According to EV93, tetragonal Ga2CuAsSe2 (space group I-4m2, no. 119) has an onset of the high-absorption region (α ≥ 10/μm) of 1.559 eV, a reflectivity at 589 nm of 28.95 %, a refractive index n (λ = 589 nm) of 3.199, a 589 nm extinction coefficient of 0.617, a refractive index n (λ = 193 nm) of 1.971 and a 193 nm extinction coefficient of 2.412.
According to DSH, BeHg3S4 (space group P-43m) (at 1 GPa) has an onset of the high-absorption region (α ≥ 10/μm) of 2.772 eV, a reflectivity at 589 nm of 24.17 %, a refractive index n (λ = 589 nm) of 2.910, a 589 nm extinction coefficient of 0.250, a refractive index n (λ = 193 nm) of 2.716 and a 193 nm extinction coefficient of 1.117.
According to DFT-PBEsol, triclinic B7N3Sb2As2 (space group P1, no. 1) has an onset of the high-absorption region (α ≥ 10/μm) of 2.422 eV, a reflectivity at 589 nm of 35.49 %, a refractive index n (λ = 589 nm) of 3.938, a 589 nm extinction coefficient of 0.178, a refractive index n (λ = 193 nm) of 2.556 and a 193 nm extinction coefficient of 2.753.
In the lab, SeO2 (P42/mbc) shows a refractive index of 1.76 (at 589 nm). At the HSE06+D3 level, SeO2 (space group Pmc21) shows an onset of the high-absorption region (α ≥ 10/μm) of 5.686 eV, a reflectivity at 589 nm of 9.831 %, a refractive index n (λ = 589 nm) of 1.913, a 589 nm extinction coefficient of 0.000, a refractive index n (λ = 193 nm) of 2.406 and a 193 nm extinction coefficient of 0.896.
At the DFT-HSE06 level, orthorhombic RhKGeS4 (space group Imma, no. 74) (at the lattice parameters of AgRhGeS4) shows an onset of the high-absorption region (α ≥ 10/μm) of 2.829 eV, a reflectivity at 589 nm of 26.62 %, a refractive index n (λ = 589 nm) of 3.132, a 589 nm extinction coefficient of 0.000, a refractive index n (λ = 193 nm) of 2.295 and a 193 nm extinction coefficient of 1.475.
According to DFT-PBEsol, trigonal ordered Hf0.5Zr0.5SiC2 (space group P3m1, no. 156) ((0001) biaxial strain, ε = +3%) has an onset of the high-absorption region (α ≥ 10/μm) of 1.102 eV, a reflectivity at 589 nm of 31.25 %, a refractive index n (λ = 589 nm) of 3.386, a 589 nm extinction coefficient of 0.681, a refractive index n (λ = 193 nm) of 2.107 and a 193 nm extinction coefficient of 2.495.
According to DFT-HSE06, monoclinic VNbCaO6 (space group Cm, no. 8) (applied [010]–[100] shear of +1.5%) has an onset of the high-absorption region (α ≥ 10/μm) of 4.194 eV, a reflectivity at 589 nm of 13.73 %, a refractive index n (λ = 589 nm) of 2.177, a 589 nm extinction coefficient of 0.000, a refractive index n (λ = 193 nm) of 2.622 and a 193 nm extinction coefficient of 0.780.
According to r²SCAN+D4, tetragonal Yb4P2O (space group I4/mmm, no. 139) has an onset of the high-absorption region (α ≥ 10/μm) of 2.533 eV, a reflectivity at 589 nm of 25.48 %, a refractive index n (λ = 589 nm) of 3.013, a 589 nm extinction coefficient of 0.265, a refractive index n (λ = 193 nm) of 1.681 and a 193 nm extinction coefficient of 1.671.
In the lab, unstrained SnO2 (P42/mnm) shows a refractive index of 2 (at 589 nm). According to TASK, α-PbO2-type SnO2 (space group Pbcn) (+2.4% uniaxial strain along [001]) has an onset of the high-absorption region (α ≥ 10/μm) of 4.933 eV, a reflectivity at 589 nm of 9.405 %, a refractive index n (λ = 589 nm) of 1.885, a 589 nm extinction coefficient of 0.000, a refractive index n (λ = 193 nm) of 2.101 and a 193 nm extinction coefficient of 0.341.
At the DFT-PBEsol level, monoclinic ordered Hf0.5Zr0.5Mo2O8 (space group C2, no. 5) ((001) biaxial strain, ε = +0.5%) shows an onset of the high-absorption region (α ≥ 10/μm) of 3.333 eV, a reflectivity at 589 nm of 19.68 %, a refractive index n (λ = 589 nm) of 2.595, a 589 nm extinction coefficient of 0.000, a refractive index n (λ = 193 nm) of 2.152 and a 193 nm extinction coefficient of 1.251.
According to r²SCAN+rVV10, monoclinic HgCN2 (space group P21/c, no. 14) (biaxially strained by -1.5% in the (001) plane, cell otherwise fixed) has an onset of the high-absorption region (α ≥ 10/μm) of 3.166 eV, a reflectivity at 589 nm of 17.30 %, a refractive index n (λ = 589 nm) of 2.424, a 589 nm extinction coefficient of 0.000, a refractive index n (λ = 193 nm) of 2.036 and a 193 nm extinction coefficient of 1.237.
At the DFT-PBEsol level, cubic YPb2SbO6 (space group Fm-3m, no. 225) shows an onset of the high-absorption region (α ≥ 10/μm) of 3.351 eV, a reflectivity at 589 nm of 21.99 %, a refractive index n (λ = 589 nm) of 2.766, a 589 nm extinction coefficient of 0.000, a refractive index n (λ = 193 nm) of 1.546 and a 193 nm extinction coefficient of 1.783.
According to DFT-r2SCAN, rhombohedral IrRbF6 (space group R-3m, no. 166) (at the lattice parameters of KIrF6) has an onset of the high-absorption region (α ≥ 10/μm) of 3.180 eV, a reflectivity at 589 nm of 9.356 %, a refractive index n (λ = 589 nm) of 1.881, a 589 nm extinction coefficient of 0.000, a refractive index n (λ = 193 nm) of 2.063 and a 193 nm extinction coefficient of 0.044.
When unstrained HgSe (F-43m) is measured, the refractive index is 3.46 (at 589 nm). According to DFT (LDA), cinnabar-type HgSe (space group P3221, no. 154) (applied [11-20]–[1-100] shear of +3.6%) has an onset of the high-absorption region (α ≥ 10/μm) of 1.886 eV, a reflectivity at 589 nm of 46.62 %, a refractive index n (λ = 589 nm) of 4.925, a 589 nm extinction coefficient of 1.343, a refractive index n (λ = 193 nm) of 1.147 and a 193 nm extinction coefficient of 1.615.
At the v2-sregTM level, rhombohedral HfBi2SrO6 (space group R3, no. 146) shows an onset of the high-absorption region (α ≥ 10/μm) of 3.390 eV, a reflectivity at 589 nm of 17.95 %, a refractive index n (λ = 589 nm) of 2.470, a 589 nm extinction coefficient of 0.000, a refractive index n (λ = 193 nm) of 1.923 and a 193 nm extinction coefficient of 1.524.
At the rVV10 level, monoclinic C4Te6 (space group P21/c, no. 14) shows an onset of the high-absorption region (α ≥ 10/μm) of 1.014 eV, a reflectivity at 589 nm of 37.02 %, a refractive index n (λ = 589 nm) of 3.045, a 589 nm extinction coefficient of 1.725, a refractive index n (λ = 193 nm) of 1.736 and a 193 nm extinction coefficient of 1.857.
According to DFT-r2SCAN, monoclinic BiIn2LaSe4 (space group P2/m, no. 10) ((010) biaxial strain, ε = -1.2%) has an onset of the high-absorption region (α ≥ 10/μm) of 1.486 eV, a reflectivity at 589 nm of 44.26 %, a refractive index n (λ = 589 nm) of 4.207, a 589 nm extinction coefficient of 1.754, a refractive index n (λ = 193 nm) of 0.937 and a 193 nm extinction coefficient of 1.898.
At the DFT-HSE06 level, tetragonal Sn2PbSrO6 (space group I-42m, no. 121) ((100) biaxial strain, ε = +3%) shows an onset of the high-absorption region (α ≥ 10/μm) of 4.592 eV, a reflectivity at 589 nm of 12.76 %, a refractive index n (λ = 589 nm) of 2.112, a 589 nm extinction coefficient of 0.000, a refractive index n (λ = 193 nm) of 2.332 and a 193 nm extinction coefficient of 0.977.
At the DFT-PBEsol level, monoclinic Ga6InP4Sb3 (space group Cm, no. 8) (ε_[010] = +1%, uniaxial) shows an onset of the high-absorption region (α ≥ 10/μm) of 1.633 eV, a reflectivity at 589 nm of 43.98 %, a refractive index n (λ = 589 nm) of 4.532, a 589 nm extinction coefficient of 1.324, a refractive index n (λ = 193 nm) of 0.879 and a 193 nm extinction coefficient of 2.468.
According to DFT-HSE06, monoclinic AlLiSe2 (space group Cm, no. 8) has an onset of the high-absorption region (α ≥ 10/μm) of 4.118 eV, a reflectivity at 589 nm of 15.27 %, a refractive index n (λ = 589 nm) of 2.282, a 589 nm extinction coefficient of 0.026, a refractive index n (λ = 193 nm) of 2.340 and a 193 nm extinction coefficient of 1.627.
At the DFT-PBEsol level, cubic AlCoNbLi (space group F-43m, no. 216) (ε_[110] = -1.6%, uniaxial) shows an onset of the high-absorption region (α ≥ 10/μm) of 1.231 eV, a reflectivity at 589 nm of 67.57 %, a refractive index n (λ = 589 nm) of 5.361, a 589 nm extinction coefficient of 5.066, a refractive index n (λ = 193 nm) of 1.692 and a 193 nm extinction coefficient of 2.523.
At the rVV10 level, rhombohedral CS2 (space group R-3c, no. 167) (at a pressure of 1 GPa) shows an onset of the high-absorption region (α ≥ 10/μm) of 2.786 eV, a reflectivity at 589 nm of 23.34 %, a refractive index n (λ = 589 nm) of 2.870, a 589 nm extinction coefficient of 0.000, a refractive index n (λ = 193 nm) of 1.642 and a 193 nm extinction coefficient of 0.495.
According to DFT-PBEsol, orthorhombic ZrAg2Rb2Se4 (space group C222, no. 21) (at a pressure of 4 GPa) has an onset of the high-absorption region (α ≥ 10/μm) of 2.460 eV, a reflectivity at 589 nm of 27.59 %, a refractive index n (λ = 589 nm) of 3.206, a 589 nm extinction coefficient of 0.138, a refractive index n (λ = 193 nm) of 2.129 and a 193 nm extinction coefficient of 1.297.
According to DFT-PBEsol, monoclinic Zn5Mg2S5Se2 (space group Cm, no. 8) has an onset of the high-absorption region (α ≥ 10/μm) of 3.330 eV, a reflectivity at 589 nm of 22.00 %, a refractive index n (λ = 589 nm) of 2.755, a 589 nm extinction coefficient of 0.167, a refractive index n (λ = 193 nm) of 2.120 and a 193 nm extinction coefficient of 1.968.